Simulation summary

Si: the Si(001) surface with 2 C and 1 O added, structure bef5a0 by PBEsol → energy from the start -1.65 eV
Cu: the Cu(111) surface with 2 C and 3 O added, structure b21895 by PBEsol → energy from the start -1.10 eV
ZrO2: monoclinic ZrO2 with 3 O removed, in charge state +1, structure 5251a6 by PBEsol → energy from the start 0.36 eV
SiO<sub>2</sub> (low quartz, atoms added: 1 Ge and 3 O, atoms removed: 1 Si, structure ID 209280) by r2SCAN → energy from the start -2.69 eV
single-layer hexagonal BN after addition of 2 C and 1 Si and removal of 1 B and 1 N (structure 169026) by PBEsol → energy from the start -1.94 eV
TiN: the TiN(001) surface with 1 N, 1 O and 2 H added, structure 604ddc by PBEsol → energy from the start -3.38 eV
HfO2: polar orthorhombic HfO2 with 1 Si added, and 1 Hf and 2 O removed, in charge state +2, structure 30d966 by r2SCAN → energy from the start -0.61 eV
SiC: 4H-SiC with 1 C, 2 N and 1 P added, and 3 Si removed, structure 7b95c3 by PBEsol → energy from the start -12.93 eV